Simulation summary

Fe₅PtPdNi intermetallic (space group #38), (001)-plane biaxial strain: -0.5% | r2SCAN | near-Fermi-level density of states (DOS, window half-width ≈ 0.2 eV) 0.696 states/eV per atom | spin polarization near the Fermi level -62.54 % | max. atomic spin moment m_s 2.989 μ_B
CaIr₂In₂ intermetallic (space group #139), +2% strain applied along the [001] axis | WC | near-Fermi-level density of states (DOS, window half-width ≈ 0.2 eV) 0.466 states/eV per atom
A15 SnTa₃ | HSE06 | near-Fermi-level density of states (DOS, window half-width ≈ 0.2 eV) 0.851 states/eV per atom
In3B2Sb5 (space group I-4m2) | MVS | near-Fermi-level density of states (DOS, window half-width ≈ 0.2 eV) 0.045 states/eV per atom